{"formula": "monoclinic InSbS3", "sg": "C2/m", "case": "(100)-plane biaxial strain: -1%", "xc": "HSE06+D3(BJ)", "calculated energy gap [eV]": 1.62}
{"formula": "tetragonal ordered In0.4Ga0.2Al0.4As", "sg": "I-4m2", "xc": "optB86b-vdW", "calculated energy gap [eV]": 0.46}
{"formula": "rhombohedral ordered In0.25Al0.75As0.25Sb0.75", "sg": "R3m", "case": "using the GaAl3AsSb3 cell parameters", "xc": "HSE06 hybrid DFT", "calculated energy gap [eV]": 0.49}
{"formula": "tetragonal Ca2LaInN", "sg": "P4/mmm", "xc": "HSE06 hybrid DFT", "calculated energy gap [eV]": 0.00}
{"formula": "orthorhombic ordered Cs0.5Rb0.5LiHgSe2", "sg": "Cmm2", "xc": "r2SCAN+D3(BJ)-ATM", "calculated energy gap [eV]": 2.32}
{"formula": "zinc-blende GaN", "sg": "F-43m", "xc": "B3LYP", "calculated energy gap [eV]": 3.21, "experiment": "band gap = 3.23 eV (zincblende, direct, modulated photoreflectance)"}
{"formula": "orthorhombic CaMg2Se3", "sg": "Immm", "xc": "HSE06 hybrid DFT", "calculated energy gap [eV]": 3.12}
{"formula": "monoclinic CaMg3SnN4", "sg": "Cm", "xc": "DD-r2SCANH", "calculated energy gap [eV]": 2.47}
{"formula": "tetragonal GaAl2P3", "sg": "I-4m2", "case": "uniaxial [001] strain of +2.4%", "xc": "HSE06 hybrid DFT", "calculated energy gap [eV]": 2.20}
{"formula": "cubic MgZrPdGa", "sg": "F-43m", "xc": "PBEsol+DMFT", "calculated energy gap [eV]": 0.00}
{"formula": "tetragonal SrAuCuSi2", "sg": "I-4m2", "case": "uniaxial [001] strain of -0.8%", "xc": "GGA-PBEsol", "calculated energy gap [eV]": 0.00}
{"formula": "tetragonal ordered In0.5Al0.5P0.25As0.75", "sg": "P-4m2", "case": "(110)-plane biaxial strain: +2%", "xc": "HSE12", "calculated energy gap [eV]": 1.70}
{"formula": "monoclinic ZrSnS4", "sg": "P2/m", "xc": "r2SCAN+rVV10", "calculated energy gap [eV]": 0.25}
{"formula": "rhombohedral RbYTe2", "sg": "R-3m", "xc": "HSE06 hybrid DFT", "calculated energy gap [eV]": 2.06}
{"formula": "triclinic ZnTaVO6", "sg": "P1", "case": "(001)-plane biaxial strain: +2%", "xc": "HSE12", "calculated energy gap [eV]": 4.55}
{"formula": "trigonal Ca3NbSn2O9", "sg": "P-3m1", "xc": "HISS", "remark": "doubtful: a missing or small moment may come from starting with too little spin, or none", "calculated energy gap [eV]": 0.00}
{"formula": "solid hydrogen peroxide (HO)", "sg": "P41212", "case": "at 2 GPa", "xc": "r2SCAN+D3(BJ)", "calculated energy gap [eV]": 5.47}
{"formula": "rhombohedral ordered Cd0.75Hg0.25S", "sg": "R3m", "xc": "HSE06 hybrid DFT", "calculated energy gap [eV]": 1.46}
{"formula": "monoclinic Sc5GaN6", "sg": "P2/m", "xc": "GGA-PBEsol", "calculated energy gap [eV]": 0.22}
{"formula": "cubic Ba2RuH6", "sg": "Fm-3m", "xc": "HSE06 hybrid DFT", "calculated energy gap [eV]": 3.23}
{"formula": "hexagonal ordered Cs0.5Rb0.5Br", "sg": "P-6m2", "xc": "HSE06 hybrid DFT", "calculated energy gap [eV]": 5.11}
{"formula": "rhombohedral La2ZnNiO6", "sg": "R-3", "xc": "GW (G0W0 from HSE06)", "calculated energy gap [eV]": 2.89}
{"formula": "rhombohedral NaTe", "sg": "R3m", "xc": "HSEsol", "calculated energy gap [eV]": 0.83}
{"formula": "tetragonal Ta2MoCo", "sg": "P4/mmm", "xc": "HSE06 hybrid DFT", "calculated energy gap [eV]": 0.00}
{"formula": "orthorhombic Pb3SnS4", "sg": "Amm2", "xc": "rVV10", "calculated energy gap [eV]": 0.87}
{"formula": "monoclinic ScBrI2", "sg": "C2/m", "case": "at 6 GPa", "xc": "r2SCAN+D3(BJ)", "calculated energy gap [eV]": 1.28}
{"formula": "hexagonal Cd4SO3", "sg": "P63mc", "xc": "HSE06 hybrid DFT", "calculated energy gap [eV]": 1.30}
{"formula": "In5AlAs6", "sg": "P3m1", "xc": "HISS", "calculated energy gap [eV]": 1.14}
{"formula": "Pb5SnS6", "sg": "C2/m", "xc": "HSE06 hybrid DFT", "calculated energy gap [eV]": 0.60}
{"formula": "Ta2PtPd", "sg": "Cmmm", "xc": "DFT-LDA", "calculated energy gap [eV]": 0.00}
{"formula": "tetragonal RhPd2Sn", "sg": "P4/mmm", "xc": "HSE06 hybrid DFT", "calculated energy gap [eV]": 0.00}
{"formula": "cubic ZrNi4Sn", "sg": "F-43m", "xc": "HSE06 hybrid DFT", "calculated energy gap [eV]": 0.00}